compound	system	functional	remark	segregation energy relative to a substitutional site in bulk Au (negative = favorable segregation) [eV]
Cl at the Σ5 (210)[001] symmetric tilt grain boundary in fcc Au	substituting on the most open Au site, one solute atom per 0.76 nm²	r2SCAN	this method missed its lab check	-0.80